First-principles data

Calculations on a pair made of a Ta atom occupying a Sn lattice site and a Zn atom occupying a Sn lattice site in rutile tin dioxide (space group No. 136) (charge 0, spin 1/2, about Cs symmetry, nucleus: Sn with 6 O at 2.01 to 2.14 Å, 2.14 Å from the atom with the most spin) with hybrid DFT (HSE06) (remark: the isotropic part lacks core polarization) yield a principal ¹¹⁹Sn hyperfine value (smallest in size) of 134 MHz, a principal ¹¹⁹Sn hyperfine value (middle in size) of 137 MHz and a principal ¹¹⁹Sn hyperfine value (largest in size) of 152 MHz.